Calculated properties

- AgCuHgPbTe₄ (#82), fixed AgCuHgGeTe₄ cell: DFT (PBEsol) (remark: without LO-TO splitting) highest zone-center phonon frequency 211 cm-1